The reaction O-Ta(NtBu)(NMe2)2* + NH3 → O-Ta(NtBu)(NH2)(NMe2)* + HNMe2 (co-reactant's ligand exchange; following O-H* + Ta(NtBu)(NMe2)3 → O-Ta(NtBu)(NMe2)2* + HNMe2; the grafted Ta is bonded to one O of the surface) on α-cristobalite SiO2(101) with a single-silanol surface concentration of 4.9 × 10¹⁴ cm⁻² (1.63 nm² supercell) was studied in transition-state theory on rev-vdW-DF2//r2SCAN+rVV10 (remark: r2SCAN+rVV10 missed its lab check on barriers; a lower path may exist), where its lg(k/s⁻¹) for passage over the barrier from the adsorbed state at 300 °C equals 6.3 and its lg(k/s⁻¹) for passage over the barrier from the adsorbed state at 400 °C equals 7.3.